Crystal & Symmetry & System & Functional & Result & experiment \\
\hline
purple plague (AuAl2) & - & - & DFT (PBEsol) & enthalpy of formation -0.46 eV/atom & formation enthalpy = -30.2 kcal/mol (298 K) \\
NiAl3 & R-3m, no. 166 & -1.5% biaxial strain in the (0001) plane & DFT-LDA & mean density of states in a window of roughly ±0.2 eV centred on EF 0.295 states/eV per atom; average band velocity magnitude at EF 7.546 10⁵ m/s; half-trace of the in-plane stress tensor (compression negative) -2.924 GPa & - \\